When In₃Au₂AgO₆ in #12 is calculated with HSE06, the calculated E_g (direct) is 2.27 eV and the calculated energy gap including spin-orbit interaction is 1.12 eV.